With PBEsol ΔSCF on r2SCAN+rVV10 geometries, we obtain for a surface Si atom (bonded to 3 O, and to S of the adsorbate; 1.0 Å below the adsorbate-free surface's top heavy atom) beside reacted EtSH (split into C2H5S (on Si) and H (on O)) on dehydrated a-SiO₂ (strained, exposed Si sites, 1.4 free OH nm⁻²) (coverage = 0.69/nm2) (remark: its lab check passed, but had no case like this; one small patch, and a learned potential made the glass; the surface is metastable, as it has a lower form; other products may be lower) a Si 2p3/2 binding energy (referenced to the vacuum level of the adsorbate-free surface, calibrated to one measured line) of 108.23 eV and a silicon 2p3/2 core-electron binding energy shift (ΔCEBE) from the same level in the substrate of -0.34 eV.
Calculations on a Si atom (in SiH; bonded to H, and to 3 Ir of the surface; one of 2 alike) of reacted Si2H6 (split into H2Si2 (on Ir) and 4 × H (on Ir)) on bare Ir(111) surface (coverage = 0.98/nm2) with PBEsol ΔSCF on r2SCAN+rVV10 geometries (remark: its lab check passed, but had no case like this; other products may be lower) yield a Si 2p3/2 binding energy (referenced to the Fermi level, calibrated to one measured line) of 99.91 eV.
Calculations on a surface Si atom (bonded to 3 Si, and to Hf of the adsorbate; 0.2 Å below the adsorbate-free surface's top heavy atom; one of 2 alike) beside intact adsorbed HfI4 on Si(100)-p(2×2) (clean, buckled dimers) (coverage = 0.85/nm2) with r2SCAN ΔSCF on r2SCAN+rVV10 geometries (remark: its lab check passed, but had no case like this) yield a Si 2p3/2 binding energy (referenced to the vacuum level of the adsorbate-free surface, calibrated to one measured line) of 103.48 eV, a silicon 2p3/2 core-electron binding energy shift (ΔCEBE) from the same level in the substrate of -0.76 eV, an initial-state contribution to the Si 2p3/2 core-level shift relative to the substrate peak of -0.64 eV and a final-state relaxation term in BE(Si 2p3/2) − BE(substrate Si 2p3/2) of -0.12 eV.
With RPBE ΔSCF on r2SCAN+rVV10 geometries, we obtain for a surface Si atom (bonded to 3 Si and 4 Ti, and to C of the adsorbate; 0.2 Å above the adsorbate-free surface's top heavy atom) beside intact adsorbed acetylacetone (enol) on bare C54-phase TiSi₂(001) (coverage = 0.64/nm2) (remark: its lab check passed, but had no case like this; the thin slab distorts; the surface is metastable, as it has a lower form) a Si 2p3/2 binding energy (referenced to the Fermi level, calibrated to one measured line) of 99.49 eV and a silicon 2p3/2 core-electron binding energy shift (ΔCEBE) from the same level in the substrate of 0.41 eV.
With HSE06 ΔSCF on r2SCAN+rVV10 geometries, we obtain for a Si atom (in ClH3NSi; bonded to H, N and Cl, and to N of the surface) of the adsorbed product of the step N-SiHCl2* + NH3 → N-SiHCl(NH2)* + HCl (earlier: SiHCl3 binds at N-H and loses Cl as HCl) on β-Si₃N₄(0001) slab terminated by 6.0 NH₂ and 6.0 NH per square nanometer of surface (coverage = 0.67/nm2) (remark: its lab check passed, but had no case like this; the product may have lower forms) a Si 2p3/2 binding energy (referenced to the vacuum level of the adsorbate-free surface, calibrated to one measured line) of 106.15 eV and a silicon 2p3/2 core-electron binding energy shift (ΔCEBE) from the same level in the substrate of 1.47 eV.
With HSE06 ΔSCF on r2SCAN+rVV10 geometries, we obtain for a Si atom (in SiH3; bonded to 3 H, and to O of the surface) of reacted SiH4 (split into SiH3 (on O) and H (on Al)) on pristine surface of amorphous Al₂O₃ (coverage = 0.90/nm2) (remark: its lab check passed, but had no case like this; one small patch, and a learned potential made the glass; other products may be lower) a Si 2p3/2 binding energy (referenced to the vacuum level of the adsorbate-free surface, calibrated to one measured line) of 107.39 eV.
Calculations on a surface Si atom (bonded to 3 Co and 2 Si, and to C of the adsorbate; 0.1 Å below the adsorbate-free surface's top heavy atom) beside intact adsorbed CF3COOH on pristine CoSi₂(111) terminated by a complete Si–Co–Si triple layer (coverage = 0.91/nm2) with r2SCAN ΔSCF on r2SCAN+rVV10 geometries (remark: its lab check passed, but had no case like this; at best metastable, as a reacted form is lower) yield a Si 2p3/2 binding energy (referenced to the Fermi level, calibrated to one measured line) of 99.26 eV, a silicon 2p3/2 core-electron binding energy shift (ΔCEBE) from the same level in the substrate of -0.13 eV, an initial-state contribution to the Si 2p3/2 core-level shift relative to the substrate peak of -0.08 eV and a final-state relaxation term in BE(Si 2p3/2) − BE(substrate Si 2p3/2) of -0.05 eV.
With HSE06 ΔSCF on r2SCAN+rVV10 geometries, we obtain for a Si atom (bonded to 2 O and 2 C) of gaseous dimethoxydimethylsilane (SiMe2(OMe)2) (isolated molecular species) a Si 2p3/2 core ionization energy (vacuum-level reference, calibrated using one measured peak) of 106.85 eV and a XPS chemical shift of Si 2p3/2 vs. Si bonded to 4 H in SiH₄(g) of -0.25 eV.